First-principles data

4H-SiC, Al–O complex (Al_Si–Oᵢ), 4H polytype, charge -1, Cs symmetry, local vibrational mode: the only one, an asymmetric C-O-Si stretch
functional: HSE06 at r²SCAN's lattice
harmonic vibrational wavenumber: 1297 cm-1

hydroxylated (101) face of α-cristobalite SiO₂ with 4.9 OH nm⁻² present as single silanols, band of the rock of CH3 bonded to O (4 modes per cell) at the reacting site after the step O-H* + Si(nPr)(OMe)3 → O-Si(nPr)(OMe)2* + MeOH, 1.6 nm² surface cell
functional: DFT-PBEsol
remark: such values missed their lab check in r2SCAN+rVV10; the product may have lower forms
intensity-weighted mean harmonic frequency: 1158 cm-1

otherwise clean Si(001)-2×1, band of the Si-H stretch of SiH bonded to three Si (one mode per cell) at the reacting site before the step Cl* + H* → HCl(g) (at the two atoms of one dimer (Si-Cl and Si-H)), 2.4 nm² cell
functional: DFT-PBEsol
ω_harm: 2107 cm-1

β-Si3N4(0001) with 6.0 NH2 and 6.0 NH per nm², band of the rock of NH2 bonded to Si (mixed with the bend of NH bonded to two Si; 7 modes per cell) at the reacting site before the step N-MoF5* + N2H4 → N-MoF4(NHNH2)* + HF (earlier: MoF6 binds at N-H and loses F as HF; one surface proton had also moved), 1.5 nm² cell
functional: rev-vdW-DF2
remark: such values missed their lab check in r2SCAN+rVV10; less sure, as it couples to atoms that were held
intensity-weighted mean harmonic frequency: 819 cm-1

monoclinic ZrO₂, vacancy–H complex (V_O–Hᵢ), charge 0, at a 3-fold site of O, C1 symmetry, local vibrational mode: the 2nd highest of 2
functional: HSE06 at r²SCAN's lattice
remark: the H fills the vacancy
harmonic vibrational wavenumber: 1120 cm-1

uncovered (111) face of copper, band of the skeletal bend at CH bonded to two C (mixed with the skeletal bend at CH bonded to two C and Cu; skeletal bend at C bonded to two C and N; the highest in wavenumber of 5 such; one mode per cell) at the reacting site after the step aniline → NHPh* + H* (aniline dissociates at a bond to H), 0.9 nm² surface cell
functional: DFT-PBEsol
remark: such values missed their lab check in r2SCAN+rVV10; the product may have lower forms
ω_harm: 973 cm-1

gaseous MoHF2⁻, quintet, anion of: difluorohydridomolybdenum
functional: ωB97X-D3(BJ)
harmonic normal-mode frequency no. 1 of 6 counted from the lowest: 99 cm-1
harmonic normal-mode frequency no. 2 of 6 counted from the lowest: 212 cm-1
harmonic normal-mode frequency no. 3 of 6 counted from the lowest: 280 cm-1
harmonic normal-mode frequency no. 4 of 6 counted from the lowest: 467 cm-1
harmonic normal-mode frequency no. 5 of 6 counted from the lowest: 489 cm-1
harmonic normal-mode frequency no. 6 of 6 counted from the lowest: 1692 cm-1

H-terminated Ge(110) (apart from the reaction site), band of the bend of GeH bonded to three Ge (4 modes per cell) at the reacting site after the step GeH4(g) → GeH3* + H* (at two bonded surface atoms (bare Ge and bare Ge)), 1.4 nm² surface cell
functional: rev-vdW-DF2
remark: the product may have lower forms
intensity-weighted mean harmonic frequency: 542 cm-1

corundum (Al₂O₃), Hf–H complex (Hf_Al–Hᵢ), charge 0, C3 symmetry, local vibrational mode: the highest of 2, mainly a stretch of Hf-H
functional: HSE06 at r²SCAN's lattice
harmonic vibrational wavenumber: 2341 cm-1

hydroxylated monoclinic HfO₂(1̄11) with terminal and bridging OH densities of 2.3 and 2.3 nm⁻² respectively, band of the torsion of OH bonded to Hf (3 modes per cell), 1.3 nm² surface cell
functional: DFT-PBEsol
remark: such values missed their lab check in r2SCAN+rVV10
intensity-weighted mean harmonic frequency: 544 cm-1

zinc-blende GaP (F4̄3m, cubic), vacancy–H complex (V_Ga–Hᵢ), charge 0, C3v symmetry, local vibrational mode: the highest of 2, mainly a stretch of P-H
functional: DFT-r2SCAN
remark: a nearby empty level may soften the modes too much
harmonic vibrational wavenumber: 2391 cm-1
harmonic vibrational frequency (64-site supercell, single k-point): 2355 cm-1
wavenumber ν̃ in the harmonic approximation for ²H on the defect's H site: 1717 cm-1

cubic In₂O₃, H–O complex (Hᵢ–Oᵢ), charge +1, C1 symmetry, local vibrational mode: the 2nd highest of 4, a bend or wag of H across its bond to O
functional: HSE06 at r²SCAN's lattice
harmonic vibrational frequency (80-site supercell, single k-point): 1355 cm-1

gaseous IrOF⁻, doublet, anion of: fluorooxoiridium
functional: ωB97X-D3(BJ)
harmonic normal-mode frequency no. 1 of 4 counted from the lowest: 61 cm-1
harmonic normal-mode frequency no. 2 of 4 counted from the lowest: 64 cm-1
harmonic normal-mode frequency no. 3 of 4 counted from the lowest: 577 cm-1
harmonic normal-mode frequency no. 4 of 4 counted from the lowest: 1000 cm-1

gaseous HNSi⁺, doublet, cation of: iminosilylene
functional: ωB97X-D3(BJ)
harmonic normal-mode frequency no. 1 of 4 counted from the lowest: 415 cm-1
harmonic normal-mode frequency no. 2 of 4 counted from the lowest: 429 cm-1
harmonic normal-mode frequency no. 3 of 4 counted from the lowest: 1031 cm-1
harmonic normal-mode frequency no. 4 of 4 counted from the lowest: 3574 cm-1

gaseous TiOI2, name: diiodooxotitanium
functional: ωB97X-D3(BJ)
harmonic normal-mode frequency no. 1 of 6 counted from the lowest: 44 cm-1
harmonic normal-mode frequency no. 2 of 6 counted from the lowest: 61 cm-1
harmonic normal-mode frequency no. 3 of 6 counted from the lowest: 175 cm-1
harmonic normal-mode frequency no. 4 of 6 counted from the lowest: 225 cm-1
harmonic normal-mode frequency no. 5 of 6 counted from the lowest: 402 cm-1
harmonic normal-mode frequency no. 6 of 6 counted from the lowest: 1139 cm-1

AlN(101̄0) slab with a single H adsorbed on every top-layer N and a single NH₂ on every top-layer Al, band of the antisymmetric N-H stretch of hydrogen-bonded NH2 bonded to Al (one mode per cell) at the reacting site after the step N-H* + Hf(NMe2)4 → N-Hf(NMe2)3* + HNMe2, 0.9 nm² surface cell
functional: DFT-PBEsol
remark: the product may have lower forms
ω_harm: 3424 cm-1

β-Ga2O3 (C2/m), C on O's site next to N on O's site, charge +3, at a 3-fold site of O, C1 symmetry, local vibrational mode: the highest of 2, shared by the defect's C and N
functional: RPBE at r²SCAN's lattice
remark: its lab check passed, but had no case like this; the structure may be metastable in r2SCAN
harmonic vibrational wavenumber: 1454 cm-1

gaseous N2F2⁻, doublet, in loosely held pieces, anion of: difluorodiazene
functional: ωB97X-D3(BJ)
harmonic normal-mode frequency no. 1 of 6 counted from the lowest: 84 cm-1
harmonic normal-mode frequency no. 2 of 6 counted from the lowest: 115 cm-1
harmonic normal-mode frequency no. 3 of 6 counted from the lowest: 117 cm-1
harmonic normal-mode frequency no. 4 of 6 counted from the lowest: 297 cm-1
harmonic normal-mode frequency no. 5 of 6 counted from the lowest: 315 cm-1
harmonic normal-mode frequency no. 6 of 6 counted from the lowest: 2329 cm-1

clean Si0.75Ge0.25(001)-2×1, band of the Si-H stretch of SiH bonded to Ge and two Si (one mode per cell) at the reacting site after the step SiH4(g) → SiH3* + H* (at the two atoms of one dimer (bare Si and bare Si)), 2.4 nm² surface cell
functional: DFT-PBEsol
remark: the product may have lower forms
ω_harm: 2086 cm-1

InGaZnO₄ (P2/m, monoclinic), N–vacancy complex (NO–VIn), Ga and Zn ordered in rows, charge +2, C1 symmetry, local vibrational mode: the 3rd highest of 3
functional: PBEsol at r²SCAN's lattice
remark: its lab check passed, but had no case like this
harmonic vibrational wavenumber: 839 cm-1

ZB GaAs, H interstitial (Hᵢ), charge -1, C3v symmetry, local vibrational mode: the 2nd highest of 2, a bend or wag of H across its bond to Ga, 2-fold degenerate
functional: PBEsol at r²SCAN's lattice
harmonic vibrational frequency (64-site supercell, single k-point): 714 cm-1

molybdenite (MoS₂) (P6₃/mmc, hexagonal), C–Cl complex (CS–ClS), 2H polytype, at the measured lattice, charge -1, C3v symmetry, local vibrational mode: the highest of 2, 2-fold degenerate
functional: RPBE
harmonic vibrational wavenumber: 636 cm-1

gaseous GeH3⁻, singlet, anion of: germyl radical
functional: ωB97X-D3(BJ)
harmonic normal-mode frequency no. 1 of 6 counted from the lowest: 830 cm-1
harmonic normal-mode frequency no. 2 of 6 counted from the lowest: 906 cm-1
harmonic normal-mode frequency no. 3 of 6 counted from the lowest: 907 cm-1
harmonic normal-mode frequency no. 4 of 6 counted from the lowest: 1800 cm-1
harmonic normal-mode frequency no. 5 of 6 counted from the lowest: 1800 cm-1
harmonic normal-mode frequency no. 6 of 6 counted from the lowest: 1809 cm-1

gaseous SbF3⁻, doublet, anion of: antimony trifluoride
functional: ωB97X-D3(BJ)
harmonic normal-mode frequency no. 1 of 6 counted from the lowest: 68 cm-1
harmonic normal-mode frequency no. 2 of 6 counted from the lowest: 154 cm-1
harmonic normal-mode frequency no. 3 of 6 counted from the lowest: 252 cm-1
harmonic normal-mode frequency no. 4 of 6 counted from the lowest: 410 cm-1
harmonic normal-mode frequency no. 5 of 6 counted from the lowest: 427 cm-1
harmonic normal-mode frequency no. 6 of 6 counted from the lowest: 570 cm-1